With DFT (LDA), we obtain for triclinic C$_{20}$H$_{19}$NO$_4$ (P$\bar{1}$) ((010) in-plane biaxial strain of -1.2%) (remark: doubtful) a conduction-band effective mass of 7.08 m₀.